{"formula": "Cs₃Sb₂Br₉ (caesium antimony bromide)", "sg": "P3̄m1, #164", "case": "geometry from r2SCAN plus rVV10 nonlocal correlation", "observed": "optical gap = 2.3 eV (trigonal)", "xc": "G₀W₀@r2SCAN", "computed minimum direct band gap [eV]": 3.18}